Simulation summary

r2SCAN+rVV10//rev-vdW-DF2 gives the bond-breaking step that turns adsorbed SiCl2I2 into adsorbed SiCl2I plus iodine adatom on Co/Si-terminated CoSi(100) (remark: the same calculation in rev-vdW-DF2 missed its lab check; an adsorbed state has a lower form, perhaps behind a barrier; the slab's lower magnetic state isn't used) an activation barrier from the adsorbed reactant of 0.21 eV.

r2SCAN predicts that H_i in a-In-Ga-O (In:Ga = 1:5) (charge state -1, H bonded to two Ga atoms (1.65 and 1.72 Å), closest O 2.43 Å away from H) (remark: a learned potential made the glass; this method's wavenumbers just missed their lab check) has a highest harmonic wavenumber of H of 1831 cm-1 and a Bader charge of H of -0.49 e.

ωB97M-V/SMD//B3LYP-D4 predicts that the aqueous cleavage of the Ge-Si bond of Ge(OSiH3)2(SiH3)-SiH3 (a cluster model of SiGe under its native oxide) by HF (1 M etchant, 3 more waters treated explicitly, associative channel) (remark: this method missed its lab check; in ωB97M-V/SMD it lies below a neighboring minimum, so is no barrier from that side) has a Gibbs energy of the first transition state relative to the separated reactants (Ge-F forms and 2 H transfers, 25 °C) of 42.4 kJ/mol.

rev-vdW-DF2 predicts that Ru(CH3)(CO)2 adsorbed on Ru(0001) has a Ru-O bond length within the adsorbate of 2.23 Å.

r2SCAN+rVV10 predicts that the reaction Ru(tmm)(CO)3 → C7H5O3Ru* + H* (by C-H scission; Ru(tmm)(CO)3 = tricarbonyl(trimethylenemethane)ruthenium) at a full inhibitor layer of ethanol (bound by EtOH → C2H5O* + ½ H2; 5.9 per nm²), less one molecule per cell, on bare (110) face of molybdenum (supercell area of 1.54 nm²) (remark: the inhibitors move aside, over an unknown barrier; the reference layer relaxed to a lower form) has a Bader charge of the reacting C atom at the transition state of -0.56 e and a Bader charge of the reacting H atom at the transition state of -0.18 e.

RPBE-D3//r2SCAN+rVV10 predicts that Hf(OiPr)4 adsorbed on amorphous SiO2 with 4.1 Si-CH3 per nm² (0.34 intact molecules per nm²) (remark: not checked against measurements; one small patch, and a learned potential made the glass; counts from the monomer, though the vapour can be largely dimers; at best metastable, as a reacted form is lower in r2SCAN+rVV10) has an adsorption energy (negative if bound) of -0.92 eV.

PBE0-D3(BJ)//ωB97X-D3(BJ) predicts that the gas-phase dissociative electron attachment e⁻ + Cu(NHMe) → Cu + NHMe⁻ (remark: not checked against measurements) has a thermochemical threshold energy at 0 K of 1.71 eV.

HSE06 ΔSCF on r2SCAN+rVV10 geometries predicts that a surface Mg atom (bonded to 5 O, and to O of the adsorbate; 0.1 Å above the adsorbate-free surface's top heavy atom; one of 2 alike) beside intact adsorbed MoO2Cl2 on clean MgO(100) (coverage = 0.71/nm2) (remark: its lab check passed, but had no case like this; its calibration, in a metal, may not carry over; a bond of the surface opens) has a core-level Mg 2p3/2 binding energy (from the vacuum level of the adsorbate-free surface, calibrated to one measured line) of 53.90 eV.

harmonic transition-state theory on r2SCAN+rVV10//rev-vdW-DF2 predicts that dissociation of adsorbed AlH3Br into AlH2Br* and H* on Al-terminated Al3Ta(110) (remark: the same calculation in rev-vdW-DF2 missed its lab check on barriers) has a log10 of the forward rate constant in s⁻¹ (200 °C) of 10.8, a log10 of the forward rate constant in s⁻¹ (300 °C) of 11.2, a log10 of the forward rate constant in s⁻¹ (400 °C) of 11.6 and a log10 of the backward rate constant in s⁻¹ (300 °C, per site at unit coverages) of 12.2.

RPBE on rescaled r2SCAN geometries gives a freestanding 0.73 nm (111) film of W in Im-3m (8-layer slab at 300 K, current in the [1-21] direction) (remark: not checked against measurements; functionals differ widely on its moments) a ballistic conductance per width (Fermi level shifted by -0.2 eV) of 4.42 G₀/nm, a ballistic conductance per width (Fermi level shifted by -0.1 eV) of 5.22 G₀/nm, a ballistic conductance per width (Fermi level shifted by +0.1 eV) of 6.32 G₀/nm and a ballistic conductance per width (Fermi level shifted by +0.2 eV) of 5.23 G₀/nm.

B2GP-PLYP-D3(BJ)//ωB97X-D3(BJ) gives the ionizing collision of an electron with a free CHF2Br molecule producing CHF2 + Br⁺ + 2e (remark: this method's mean absolute error is over its lab check's limit) a thermochemical threshold energy at 0 K of 14.51 eV.

PBE0-D3(BJ) predicts that the gas-phase reaction IrCl(CO)3 → Ir(CO)3 + Cl (remark: not checked against measurements) has a reaction enthalpy at 298 K of 380.5 kJ/mol and a reaction entropy at 298 K and 1 bar of 139 J/(mol K).